1. tetragonal Tl2HgSiTe4 [I-42m], (110) facet: r2SCAN+rVV10 surface energy 0.3 J/m²
2. orthorhombic ZrTa2B4 [Immm], (112) facet: DFT-r2SCAN adsorption energy of whole H2O in r2SCAN -1.11 eV
3. Pb31RuSe32 [Fmm2]: r2SCAN+rVV10 bulk modulus 52 GPa
4. TaW [Fd-3m]: BEEF-vdW density 17.77 g/cm³, energy above competing phases 32 meV/atom, states at Fermi level 0.78 per eV per atom
5. RbRuS2 [C2/c]: DFT-r2SCAN density 3.91 g/cm³, energy above competing phases 54 meV/atom, cohesive energy 4.04 eV/atom
6. hexagonal Y2NpRu3 [P63/mmc]: DFT-r2SCAN largest atomic moment 2.10 μB, magnetisation 0.00 T, size of the spin polarisation at Fermi level 0.00 %, lead of parallel spins over the best other order -10 meV per magnetic atom
7. hexagonal IrB (iridium monoboride) [P-6m2], (30-31) facet: DFT-r2SCAN surface energy 2.1 J/m²
8. hexagonal LaPt4B [P6/mmm]: r2SCAN, at 300 K with vibrations volume at 300 K with vibrations by r2SCAN 16.90 Å³ per atom